Simulation summary

compound; space group; system; method; remark; result; observed
Hf3NbC4; R-3m; -; PBE; -; average DOS within approximately ±0.2 eV of the Fermi level 0.250 states/eV per atom; -
TaS2; R-3m; sheet, 2 layers; RPBE; -; average DOS within approximately ±0.2 eV of the Fermi level 0.483 states/eV per atom; -
Pt3Ge; C2/m; (010) surface, 7.8 Å film; PBE; -; average DOS within approximately ±0.2 eV of the Fermi level 0.688 states/eV per atom; -
L12 FePd3; -; -; PBEsol; -; "average DOS within approximately ±0.2 eV of the Fermi level 0.901 states/eV per atom; mean Fermi speed 3.002 10⁵ m/s; DOS spin polarization near EF -45.74 %; largest atomic spin magnetic moment 3.209 μ_B"; ordered moment = 2.73 μB (AuCu3 type, for Fe, literature value, atomic order possibly incomplete)
WRuN2 (11-20) surface; P3m1, No. 156; 4.2 Å film; PBE; -; average DOS within approximately ±0.2 eV of the Fermi level 0.451 states/eV per atom; -
MnNb; -; thin (010)-oriented layer, about 11 Å thick ({110} on the underlying cubic axes); PBE; -; "average DOS within approximately ±0.2 eV of the Fermi level 1.004 states/eV per atom; DOS spin polarization near EF 12.00 %; largest atomic spin magnetic moment 2.062 μ_B"; -
Bi2Au; -; thin (111)-oriented layer, about 8 Å thick; LDA; -; average DOS within approximately ±0.2 eV of the Fermi level 0.449 states/eV per atom; -
AlNiPdMn; P4mm, No. 99; -; PBE; -; "average DOS within approximately ±0.2 eV of the Fermi level 0.540 states/eV per atom; mean Fermi speed 4.890 10⁵ m/s; DOS spin polarization near EF -27.88 %; largest atomic spin magnetic moment 3.622 μ_B; Hill shear modulus 38.08 GPa; VRH Young's modulus 105.1 GPa"; -
AuPd (100) surface; P4/nmm, No. 129; 7.2 Å film; LDA; -; average DOS within approximately ±0.2 eV of the Fermi level 0.971 states/eV per atom; -
FeNi (100) surface; Pmmn, No. 59; 3.8 Å film; r2SCAN; -; "average DOS within approximately ±0.2 eV of the Fermi level 0.803 states/eV per atom; DOS spin polarization near EF -62.42 %; largest atomic spin magnetic moment 3.118 μ_B"; -
NiPtTi2Si2 (010) surface; P21/m, No. 11; 3.7 Å film; PBEsol; -; average DOS within approximately ±0.2 eV of the Fermi level 0.779 states/eV per atom; -
ordered RuGe0.5Si0.5; P4/mmm, No. 123; -; PBE; -; average DOS within approximately ±0.2 eV of the Fermi level 0.168 states/eV per atom; -
HfCo2Si2; I4/mmm, No. 139; -; PBE; -; average DOS within approximately ±0.2 eV of the Fermi level 0.501 states/eV per atom; -
rammelsbergite (NiAs2); Pnnm; -; PBE; -; average DOS within approximately ±0.2 eV of the Fermi level 0.406 states/eV per atom; -
Sn2CuAu (10-10) surface; P-3m1, No. 164; 11.2 Å film; rev-vdW-DF2; -; average DOS within approximately ±0.2 eV of the Fermi level 0.465 states/eV per atom; -
Al5Ag (001) surface; P2/m, No. 10; 20.8 Å film; LDA; doubtful; average DOS within approximately ±0.2 eV of the Fermi level 0.361 states/eV per atom; -
IrGe (001) surface; Pnma, No. 62; 6.3 Å film; PBEsol; doubtful: the average over energy may be far from the value at the Fermi level itself, and can even change the other way; average DOS within approximately ±0.2 eV of the Fermi level 0.444 states/eV per atom; -
TiSi; -; thin (100)-oriented layer, about 7 Å thick, with Hf for the outermost Ti; r2SCAN; -; average DOS within approximately ±0.2 eV of the Fermi level 0.451 states/eV per atom; -
Ga2Co; P4/mmm, No. 123; -; r2SCAN; -; "average DOS within approximately ±0.2 eV of the Fermi level 0.362 states/eV per atom; mean Fermi speed 6.061 10⁵ m/s"; -
Al4CdPt (11-20) surface; R-3m, No. 166; 6.4 Å film; PBEsol; -; average DOS within approximately ±0.2 eV of the Fermi level 0.479 states/eV per atom; -
Al3CoRhRu (010) surface; Amm2, No. 38; 4.1 Å film; PBE; -; average DOS within approximately ±0.2 eV of the Fermi level 1.086 states/eV per atom; -
Al3Cu3Ru4 (100) surface; C2/m, No. 12; 14.5 Å film; PBEsol; -; average DOS within approximately ±0.2 eV of the Fermi level 0.795 states/eV per atom; -
HfZr2Ti3N6; C2/m; (100) surface, 4.7 Å film; r2SCAN; -; average DOS within approximately ±0.2 eV of the Fermi level 0.531 states/eV per atom; -
NbTiO4 (010) surface; Cmmm, No. 65; 6.8 Å film; PBE; -; average DOS within approximately ±0.2 eV of the Fermi level 0.705 states/eV per atom; -
NiIr2Si6 (100) surface; I4/mmm, No. 139; 5.9 Å film; PBEsol; -; average DOS within approximately ±0.2 eV of the Fermi level 0.374 states/eV per atom; -
NbWO4 (010) surface; Cmmm, No. 65; 7.0 Å film; r2SCAN; -; average DOS within approximately ±0.2 eV of the Fermi level 0.428 states/eV per atom; -
YB12 (001) surface; Fm-3m, No. 225; 7.5 Å film; r2SCAN; -; average DOS within approximately ±0.2 eV of the Fermi level 0.289 states/eV per atom; -
potarite (PdHg); P4/mmm; (110) surface, 10.6 Å film; PBE; -; average DOS within approximately ±0.2 eV of the Fermi level 0.343 states/eV per atom; -
CuNiSi (110) surface; F-43m, No. 216; 3.8 Å film; PBEsol; -; average DOS within approximately ±0.2 eV of the Fermi level 0.678 states/eV per atom; -
Ni2SrAs2; I4/mmm, No. 139; -; PBE; -; average DOS within approximately ±0.2 eV of the Fermi level 0.638 states/eV per atom; -
TiHf3CN3 (110) surface; P4mm, No. 99; 11.3 Å film; PBE; doubtful; average DOS within approximately ±0.2 eV of the Fermi level 0.311 states/eV per atom; -
GeBiTe2 (110) surface; P2/m, No. 10; 12.3 Å film; PBEsol; doubtful; average DOS within approximately ±0.2 eV of the Fermi level 0.240 states/eV per atom; -